MACE-MPA-0+D3(BJ) (machine-learned potential) predicts that Mo1 S1 Se1 (P-3m1, trigonal) (-4.5% biaxial strain in the (0001) plane) has a lowest optical phonon at the zone centre (negative if imaginary) of 17.75 cm⁻¹.
EAM (force field) predicts that Mo7 Ta1 (C2/m, monoclinic) has a lowest optical phonon at the zone centre (negative if imaginary) of 128.3 cm⁻¹.
DFT-PBE gives CuPt-ordered Ga2PAs (R3m, rhombohedral) a lowest optical phonon at the zone centre (negative if imaginary) of 69.06 cm⁻¹.
PET-OMat-S (machine-learned potential) predicts that Ag1 Cu4 Ni1 Sn2 (R3m, rhombohedral) has a lowest optical phonon at the zone centre (negative if imaginary) of 24.92 cm⁻¹.